r²SCAN on HSE06 geometries predicts that Ir on Ti's site in tetragonal SrTiO3 [I4/mcm] (charge +1, spin 1, about C1 symmetry, nucleus: Sr with 12 O at 2.64 to 2.87 Å, 3.4 Å from the atom with the most spin) (remark: some of the distortion may be the host's own) has a net unpaired spin inside the atomic Voronoi polyhedron of 0.002 electrons.